First-principles data

formula, space group, case, method, remark, result
ordered In0.25Al0.75Sb, "Amm2, no. 38", "uniaxial ε_[001] = +2%, ε⊥ = 0", GLLB-SC, doubtful, me* 0.08 m_0
Ba3HfTi2O9, Pmm2, -, MACE-MPA-0 (machine-learned potential), without LO-TO splitting, top zone-centre optical mode 731 cm-1
AlYO3, "P3m1, no. 156", at 2 gigapascals, DFT (PBEsol), without LO-TO splitting, top zone-centre optical mode 725 cm-1
zinc-blende SiC, -, -, r2SCAN+D4, -, total-energy difference E − E_P63mc -0.06 meV per atom
TiNbO4, "P-4m2, no. 115", at 2.5 gigapascals, DFT (PBE), -, magnetic moment per atom 0.16 μ_B/atom
Ni2GeO4, "Fd-3m, no. 227", "(001) plane strained biaxially by +1.6%, remaining dimensions unchanged", DFT (PBEsol), -, mean nearest-neighbour (NN) spacing 1.880 angstrom; minimum first-shell distance around Ge 1.813 angstrom; largest Ge–ligand distance in the first coordination shell 1.813 angstrom
Ta3VO10, Pm, -1% biaxial strain in the (001) plane, DFT (PBE), -, average volume per atom 13.6 Å³/atom
CuInO2, P4mm, -, DFT (PBEsol), -, formation energy per atom -0.74 eV per atom